Computed values

* Pd4Si (space group Cmmm): r2SCAN meta-GGA product of λ and the phonons' mean square energy in r2SCAN, with any correction for spin-orbit coupling 72 meV², logarithmic mean energy of the phonons that couple in r2SCAN, with any correction for spin-orbit coupling 15.3 meV
* D022 titanium trialuminide: r2SCAN meta-GGA product of λ and the phonons' mean square energy in r2SCAN, with any correction for spin-orbit coupling 192 meV², logarithmic mean energy of the phonons that couple in r2SCAN, with any correction for spin-orbit coupling 30.7 meV